Calculated properties

Formula & Case & Method & Remark & out-of-plane IR intensity per cell [km/mol] \\
\hline
Q³ α-cristobalite SiO2(101) surface (4.9 SiOH nm⁻²) & band of the Si-O stretch of OH bonded to Si (mixed with the bend of OH bonded to Si; motion of the slab's own bonds; 8 modes per cell) at the reacting site before the step O-H* + SiPh(OMe)3 → O-SiPh(OMe)2* + MeOH, 1.6 nm² supercell & r2SCAN+rVV10 & not checked against measurements & 620 \\